a-HfO$_{2}$ with an OH site density of 6.7 sites/nm², tricarbonyl(trimethylenemethane)ruthenium adsorbed on a full inhibitor layer of butylphosphonic acid (bound by BuPO3H2 + OH* → PC4H10O3* + H2O; 3.3 per nm²), less one molecule per cell,, in-plane cell area 1.19 nm², pressure of the gas 10 Pa by transition-state theory on rev-vdW-DF2//r2SCAN+rVV10 (remark: not checked against measurements; one patch of a glass that a learned potential made; with estimated vibrations) => log10 θ$_{eq}$ of the intact molecule at 250 °C, neglecting reactions -6.1
bare Ru(0001), HfCl4 adsorbed on a full inhibitor layer of ethanethiol (bound by EtSH → C2H5S* + ½ H2; 6.3 per nm²), 1.57 nm² cell, gas at 10 Pa by transition-state theory on r2SCAN+rVV10 (remark: not checked against measurements; with estimated vibrations) => log10 θ$_{eq}$ of the intact molecule at 250 °C, neglecting reactions -9.5